DFT results

1. S1 Sb2 Se2 (space group #160), 2D sheet, 2 ML: PBEsol+D3 (remark: doubtful) VBM depth below vacuum 6.03 eV
2. Co3 Fe2 Pd1 Pt1 (space group #8): EAM (force field) arithmetic mean of the Voigt and Reuss shear moduli 46.33 GPa, modulus of elasticity (Hill average) 127.8 GPa, highest phonon frequency at q = 0 for the cell used in the calculation 270.6 cm^-1, νH 0.380, longitudinal sound speed in the polycrystalline material 4.559 km/s, vt (polycrystal) 2.007 km/s
3. GaBN2 (space group P3m1): SevenNet-0 (machine-learned potential) V/N 8.7 Å^3/atom
4. W3MoCr2 (space group P4/mmm): PET-OMat-S (machine-learned potential) (remark: without LO-TO splitting) highest Γ-point phonon frequency 309 cm^-1
5. L12 TiRh₃, Lu_Ti center, 25% Lu substitution: HSE12s electronic DOS in a window of about ±0.4 eV centered on the Fermi energy 0.602 states/eV per atom
6. Ag8 Pd1 (space group #139), (110) surface plane, 12.1 Å thick: DFT-PBEsol surface energy per unit area 1.11 J m-2
7. β-SeO2 (space group Pmc21), Cd substituting for Se (site 1 of 2), 1 in 16: rVV10 substitution energy E_sub 0.11 eV
8. Ba2 Ca1 Mo1 O6 (space group #12), (010) surface plane, 5.9 Å thick: DFT-PBEsol electron affinity 2.22 eV
9. modified-fluorite ruthenia: hybrid DFT (HSE06) electronic DOS in a window of about ±0.4 eV centered on the Fermi energy 0.297 states/eV per atom
10. Cd1 Cu2 Ge1 Se2 Te2 (space group #1): DFT-PBEsol V/N 25.2 Å^3/atom
11. Ba2CuSi2O7 (space group P-421m), Cl substituting for O (site 1 of 3), 1 in 28: r2SCAN+D3(BJ) net magnetic moment of the simulation cell (spin only) 3 μB, highest spin moment of any atom 0.628 μB
12. Cu1 Ir1 S2 (space group #10): hybrid DFT (HSE06) V/N 16.9 Å^3/atom
13. Cu3 Pt1 (space group #194), (0001) surface plane, 4.2 Å thick: hybrid DFT (HSE06) (remark: doubtful) work function φ 4.99 eV
14. Sr2Pd3AuSnGe3 (space group Cm): DFT-PBEsol electronic DOS in a window of about ±0.4 eV centered on the Fermi energy 0.475 states/eV per atom, mixing energy relative to Sr₂Pd₄SnGe₃ and Sr₂Au₄SnGe₃ in the P4̄m2 structure -0.576 meV atom⁻¹
15. Ti₂ZnN MAX phase, (101̄0) surface plane, 7.8 Å thick: hybrid DFT (HSE06) electronic DOS in a window of about ±0.2 eV centered on the Fermi energy 0.588 states/eV per atom
16. Hf1 S2 Se2 V1 (space group #6): HSE06+D3(BJ) calculated energy band gap 0.00 eV